| formula | symmetry | theory | average interband dielectric loss factor ε″ over the 800–2500 nm band |
|---|---|---|---|
| ordered BaMg2Ge1.5Si0.5 | P-4m2 | r²SCAN | 8.9 |
| Ge5 Pt2 | C2/c | r²SCAN | 40 |